Calculated properties

PBEsol run on Bi2Se (No. 164), under biaxial strain of +1.2% in the (10-10) plane finished: unit-cell parameter c = 24.27 Å, mass per unit volume = 9.058 g/cm3, avg. NN distance rNN = 3.011 Å, shortest center-to-vertex distance in the Se coordination polyhedron = 2.923 Å, longest Se–neighbour distance in the first coordination sphere = 3.250 Å, perpendicular strain ε⊥ along the (10-10) normal = -1.365 %
PBEsol run on AsIn2N (No. 156), under biaxial strain of -1.5% in the (10-10) plane finished: unit-cell parameter c = 6.479 Å, mass per unit volume = 6.308 g/cm3, avg. NN distance rNN = 2.276 Å, shortest center-to-vertex distance in the As coordination polyhedron = 2.526 Å, longest As–neighbour distance in the first coordination sphere = 2.625 Å, perpendicular strain ε⊥ along the (10-10) normal = 1.628 %
PBEsol run on B2CoFe (No. 119), +0.5% uniaxial deformation along [100] finished: unit-cell parameter c = 14.56 Å, mass per unit volume = 7.333 g/cm3, avg. NN distance rNN = 1.942 Å, shortest center-to-vertex distance in the B coordination polyhedron = 1.794 Å, longest B–neighbour distance in the first coordination sphere = 1.800 Å, mean transverse normal strain = -0.155 %
PBEsol run on N5Sc3Y2 (No. 166), under biaxial strain of -0.75% in the (10-10) plane finished: unit-cell parameter c = 39.78 Å, mass per unit volume = 5.177 g/cm3, avg. NN distance rNN = 2.284 Å, shortest center-to-vertex distance in the N coordination polyhedron = 2.263 Å, longest N–neighbour distance in the first coordination sphere = 2.369 Å, perpendicular strain ε⊥ along the (10-10) normal = 0.394 %